Simulation summary

CsIBrF in #139 was studied in DFT (r2SCAN), where its energy of mixing ΔE_mix (reference states: CsI2F and CsBr2F, both in space group P4/mmm) equals -13.66 meV per atom.